Computed values

Ti2VCN2 in I4mm, neutral vanadium vacancy defect, 30-atom supercell, elemental reference states by r²SCAN -> E_form 2.17 eV
K2SnHfSe4 in P2/m, neutral Sn vacancy, 32-atom cell, from the pure elements by GGA-PBEsol -> E_form 1.46 eV
MgZn3S2Se2 in P3m1, neutral S vacancy (site 2 of 4), 64-atom cell, from the pure elements by r²SCAN+D3(BJ)-ATM -> E_form 4.19 eV
Zr2CoAl8 in P4/mmm, neutral Zr self-interstitial, 33-atom supercell, elemental reference states by r²SCAN -> E_form 1.66 eV
Mg3AgIn in Pm-3m, neutral Mg vacancy (14-fold site), 30-atom cell, from the pure elements by TM (remark: doubtful: it includes the strain energy of another functional's geometry) -> E_form 0.40 eV
BeZnSe2 in P-4m2, neutral Be-on-Zn antisite, 32-atom cell, from the pure elements by BLYP (remark: doubtful: it includes the strain energy of another functional's geometry) -> E_form -0.60 eV
Ti2In in P63/mmc, neutral C interstitial, 36-atom supercell, elemental reference states by r²SCAN (remark: doubtful: the cell, or its vacuum, may be too small for this result) -> E_form -0.75 eV
Ca3Cu2Ni2As4 in P-3m1, neutral Ni vacancy defect, 33-atom supercell, elemental reference states by HSE (remark: doubtful: it includes the strain energy of another functional's geometry) -> E_form 1.46 eV